DFT results

OH-covered bixbyite In$_{2}$O$_{3}$(111), bridging OH site density 3.4 per nm², reaction OH* + MeOH → OMe* + H2O (surface group's replacement), 1.78 nm² slab cell / transition-state theory on ωB97M-V//r²SCAN+rVV10 (remark: not checked against measurements; the barrier may be largely the molecule's release from another site; the products lie above the transition state) / log10 of the rate constant in s⁻¹ from the adsorbed state at 100 °C 6.1 / log10 of the rate constant in s⁻¹ from the adsorbed state at 200 °C 7.5 / log10 of the rate constant in s⁻¹ from the adsorbed state at 300 °C 8.4 / log10 of the rate constant in s⁻¹ from the adsorbed state at 400 °C 9.1
silanol-terminated alpha-cristobalite SiO$_{2}$ (101) surface, 4.9 OH nm⁻², all single silanols, etch step (*O)3Si(OH) + HF(g) + H2O(g) → (*O)2SiF(OH) + *OH + H2O(g) (HF breaking the Si-O back bond, with H2O as the proton's relay), lateral cell area of 1.63 nm² / transition-state theory on HSE06-D3(BJ)//r²SCAN+rVV10 (remark: r2SCAN+rVV10 missed its lab check on barriers; the products lie above the transition state) / log10 of the rate constant (s⁻¹) from the adsorbed state at 25 °C -10.1 / log10 of the rate constant (s⁻¹) from the adsorbed state at 250 °C -0.5
bare monoclinic HfO$_{2}$($\bar{1}$11), reaction TiCl4 → TiCl3* + Cl* (dissociative adsorption), periodic cell with a 1.31 nm² cross section / transition-state theory on HSE06-D3(BJ)//r²SCAN+rVV10 (remark: r2SCAN+rVV10 missed its lab check on barriers) / log10 of the rate constant (s⁻¹) for reaction from the adsorbed state at 100 °C 7.7 / log10 of the rate constant (s⁻¹) for reaction from the adsorbed state at 200 °C 8.7 / log10 of the rate constant (s⁻¹) for reaction from the adsorbed state at 300 °C 9.3 / log10 of the rate constant (s⁻¹) for reaction from the adsorbed state at 400 °C 9.7
otherwise clean (110)-oriented InSb surface, reaction H* + H* → H2(g) (recombinative desorption) at two bonded surface atoms (In-H and Sb-H), 1.80 nm² slab cell / transition-state theory on rev-vdW-DF2//r²SCAN+rVV10 (remark: r2SCAN+rVV10 missed its lab check on barriers) / log₁₀ of the first-order rate constant for barrier crossing at 300 °C, in s⁻¹ 4.6 / log₁₀ of the first-order rate constant for barrier crossing at 400 °C, in s⁻¹ 5.8 / log₁₀ of the first-order rate constant for barrier crossing at 500 °C, in s⁻¹ 6.8
otherwise H-passivated Ge(001)-2×1 surface, reaction PH2* + H* → PH* + H2(g) (elimination from an adsorbed fragment; the group's H leaves with the other site's H) at the two atoms of one dimer (Ge-PH2 and Ge-H), 2.56 nm² slab cell / transition-state theory on RPBE//r²SCAN+rVV10 (remark: not checked against measurements) / log₁₀ of the first-order rate constant for barrier crossing at 300 °C, in s⁻¹ -1.4 / log₁₀ of the first-order rate constant for barrier crossing at 400 °C, in s⁻¹ 0.9 / log₁₀ of the first-order rate constant for barrier crossing at 500 °C, in s⁻¹ 2.6
clean amorphous InGaZnO$_{4}$ surface, reaction N2H4 → NHNH2* + H* (dissociative adsorption), periodic cell with a 1.16 nm² cross section / transition-state theory on rev-vdW-DF2//r²SCAN+rVV10 (remark: r2SCAN+rVV10 missed its lab check on barriers; a lower path may exist; one patch of a glass that a learned potential made) / log10 of the rate constant (s⁻¹) for reaction from the adsorbed state at 100 °C 1.4 / log10 of the rate constant (s⁻¹) for reaction from the adsorbed state at 200 °C 3.9 / log10 of the rate constant (s⁻¹) for reaction from the adsorbed state at 300 °C 5.5 / log10 of the rate constant (s⁻¹) for reaction from the adsorbed state at 400 °C 6.6
clean Si(001)-2×1, with its top layer of As, reaction Ga (adatom) + As (top layer) → Ga (top layer) + As (adatom) (an adatom's exchange into the top layer), 2.36 nm² cell / transition-state theory on RPBE//r²SCAN+rVV10 (remark: not checked against measurements) / log₁₀ of the first-order rate constant for barrier crossing at 400 °C, in s⁻¹ 1.4 / log₁₀ of the first-order rate constant for barrier crossing at 600 °C, in s⁻¹ 4.0 / log₁₀ of the first-order rate constant for barrier crossing at 800 °C, in s⁻¹ 5.6 / log₁₀ of the first-order rate constant for barrier crossing at 1000 °C, in s⁻¹ 6.7
clean AlN(11-20), reaction B(C2H5)3(g) → B(C2H5)2* + C2H5* (dissociative adsorption; B(C2H5)2 goes to the N atom and C2H5 to the Al atom) at two bonded surface atoms (bare Al and bare N), 1.07 nm² cell / transition-state theory on rev-vdW-DF2//r²SCAN+rVV10 (remark: r2SCAN+rVV10 missed its lab check on barriers) / log10 of the rate constant (s⁻¹) for reaction from the adsorbed state at 1100 °C 11.4 / log10 of the rate constant (s⁻¹) for reaction from the adsorbed state at 1350 °C 11.7 / log10 of the rate constant (s⁻¹) for reaction from the adsorbed state at 1600 °C 11.9
H/Si(100)-(2×1) with one H at each end of every dimer, reaction Si-H* + TaF5 → Si-TaF4* + HF (ligand exchange on a hydrogen-ended surface), periodic cell with a 1.18 nm² cross section / transition-state theory on HSE06-D3(BJ)//r²SCAN+rVV10 (remark: not checked against measurements) / log10 of the rate constant (s⁻¹) for reaction from the adsorbed state at 300 °C -1.3 / log10 of the rate constant (s⁻¹) for reaction from the adsorbed state at 400 °C 0.9
adsorbate-free Cu(111), reaction WCl4* → WCl3* + Cl* (further dissociation; following WCl5 → WCl4* + Cl*; the grafted W is bonded to seven Cu of the surface), 0.88 nm² slab cell / transition-state theory on RPBE//r²SCAN+rVV10 (remark: not checked against measurements) / log₁₀ of the first-order rate constant for barrier crossing at 100 °C, in s⁻¹ 11.6 / log₁₀ of the first-order rate constant for barrier crossing at 200 °C, in s⁻¹ 12.0
hydroxylated hexagonal La$_{2}$O$_{3}$(0001) at a coverage of 10.0 OH per nm², reaction O-H* + ZrCl4 → O-ZrCl3* + HCl (first ligand exchange), 1.20 nm² slab cell / transition-state theory on RPBE//r²SCAN+rVV10 (remark: r2SCAN+rVV10 missed its lab check on barriers; a higher saddle may lie on the way) / log10(k/s⁻¹) from an intermediate at 100 °C 3.2 / log10(k/s⁻¹) from an intermediate at 200 °C 5.4 / log10(k/s⁻¹) from an intermediate at 300 °C 6.8 / log10(k/s⁻¹) from an intermediate at 400 °C 7.8
Si$_{3}$N$_{4}$ (amorphous, surface F: 4.3 nm⁻², surface NH: 4.3 nm⁻²), etch step (*N)SiF3 + HF(g) + HF(g) → *NH + HF(g) + SiF4(g) (HF breaking the last Si-N back bond, with a second HF as the proton's relay; once the site has reacted with 2 HF), Si site with initial Si-F bond lengths of 1.57, 1.57 and 1.58 Å and Si-N of 1.68 Å, cleavage of the 1.68 Å bond, 1.16 nm² surface cell / transition-state theory on r²SCAN+rVV10 (remark: this method missed its lab check on barriers; a higher saddle may lie on the way; a proton is already shared or passed in the adsorbed state; its edge-sharing tetrahedra may be unusually reactive; one patch of a glass that a learned potential made; one site of one small amorphous model; the reference surface relaxed to a lower form; the surface is metastable, as it has a lower form) / log10 of the rate constant in s⁻¹ for reaction from the adsorbed state at 25 °C -10.9 / log10 of the rate constant in s⁻¹ for reaction from the adsorbed state at 250 °C -1.0 / log10 of the rate constant in s⁻¹ for reaction from the adsorbed state at 600 °C 4.3
H-covered Si(001)-2×1, reaction Ga(CH3)3(g) + H* → Ga(CH3)2* + CH4(g) (exchange with a surface group; the two bonds swap partners) at a surface Ge atom next to Ge, 2.36 nm² cell / transition-state theory on HSE06-D3(BJ)//r²SCAN+rVV10 with a ωB97M-V cluster correction (remark: not checked against measurements) / log10 of the rate constant (s⁻¹) for reaction from the adsorbed state at 800 °C 6.5 / log10 of the rate constant (s⁻¹) for reaction from the adsorbed state at 1000 °C 7.3
fluorinated α-Al2O3(0001), with 15.3 F per nm², ligand transfer F* + SiCl(CH3)3 → Cl* + SiF(CH3)3, which hands Cl to a top Al atom (originally bonded to 3 O and 3 F), 1.37 nm² cell / transition-state theory on ωB97M-V//r²SCAN+rVV10 (remark: r2SCAN+rVV10 missed its lab check on barriers; a lower path may exist; a surface atom is also pulled from its site) / log10 of the rate constant (s⁻¹) from the adsorbed state at 150 °C -18.4 / log10 of the rate constant (s⁻¹) from the adsorbed state at 250 °C -12.2 / log10 of the rate constant (s⁻¹) from the adsorbed state at 350 °C -8.1
bare Ag(111), reaction TiCl4 → TiCl3* + Cl* (dissociative adsorption), 1.15 nm² cell / transition-state theory on r²SCAN+rVV10 (remark: this method missed its lab check on barriers; a structure isn't fully relaxed) / log10 of the rate constant in s⁻¹ from the adsorbed state at 100 °C 6.6 / log10 of the rate constant in s⁻¹ from the adsorbed state at 200 °C 7.8 / log10 of the rate constant in s⁻¹ from the adsorbed state at 300 °C 8.5 / log10 of the rate constant in s⁻¹ from the adsorbed state at 400 °C 9.0
clean Si$_{0.75}$Ge$_{0.25}$(001)-(2×1) at the in-plane lattice constant of Si (−1.0% strain), reaction N (adatom) + Si (top layer) → N (top layer) + Si (adatom) (an adatom's exchange into the top layer), 2.36 nm² slab cell / transition-state theory on rev-vdW-DF2//r²SCAN+rVV10 (remark: not checked against measurements; may be too high, as neighbouring dimers tilt alike at a saddle; one random arrangement of the alloy) / log₁₀ of the first-order rate constant for barrier crossing at 400 °C, in s⁻¹ 8.0 / log₁₀ of the first-order rate constant for barrier crossing at 600 °C, in s⁻¹ 9.2 / log₁₀ of the first-order rate constant for barrier crossing at 800 °C, in s⁻¹ 9.9 / log₁₀ of the first-order rate constant for barrier crossing at 1000 °C, in s⁻¹ 10.4